compound; system; functional; remark; initial-state contribution to the O 1s binding energy shift from the average over O atoms in the defect-free film [eV]; O 1s binding energy shift without final-state effects, relative to the same atom in the absence of the defect [eV]
amorphous InGaZnO4; "O atom (bonded to 3 In; 2.90 Å from the defect) at interstitial H (charge +1; as a hydroxyl; nearest metals In at 2.4 Å, In at 2.6 Å, Ga at 2.9 Å, In at 3.0 Å and Ga at 3.1 Å)"; r2SCAN; "not checked against measurements; a learned potential made the glass; without the cell's charged background, about 0.2 eV higher per unit of positive charge; with the core hole its sign may differ"; -0.63; 0.09
a-InGaO (In:Ga = 3:1); "O atom (bonded to 2 In and 1 Ga; 2.42 Å from the defect) at interstitial H (charge -1; as a hydroxyl; nearest metals Ga at 2.5 Å, In at 2.6 Å, In at 2.9 Å, Ga at 3.0 Å and In at 3.1 Å)"; r2SCAN; "not checked against measurements; a learned potential made the glass; metals trap two of the electrons, and in HSE06 such forms are almost never as stable as charge +1; without the cell's charged background, about 0.2 eV higher per unit of positive charge; with the core hole its sign may differ"; -0.19; -0.40
amorphous 1:1:2 indium-gallium-zinc oxide; "O atom (bonded to 1 Ga and 2 Zn; 3.73 Å from the defect) at an O vacancy holding two H (charge +2; as one H on metal and a hydroxyl; the missing O was bonded to 3 In and 1 Zn; nearest metals Zn at 1.9 Å, In at 2.0 Å, In at 2.3 Å, In at 2.9 Å and Zn at 3.7 Å)"; r2SCAN; "not checked against measurements; a learned potential made the glass; without the cell's charged background, about 0.2 eV higher per unit of positive charge; with the core hole its sign may differ"; -0.26; 0.08
a-GaZnO (Ga:Zn = 5:1); "O atom (bonded to 3 Ga; 2.50 Å from the defect) at an O vacancy holding one H (charge -1; as H on metal; the missing O was bonded to 2 Ga and 1 Zn; nearest metals Ga at 1.2 Å, Ga at 1.8 Å, Zn at 2.5 Å, Ga at 3.3 Å and Ga at 3.3 Å)"; r2SCAN; "not checked against measurements; a learned potential made the glass; metals trap two of the electrons, and in HSE06 such forms are almost never as stable as charge +1; without the cell's charged background, about 0.2 eV higher per unit of positive charge; with the core hole its sign may differ"; -0.68; -0.38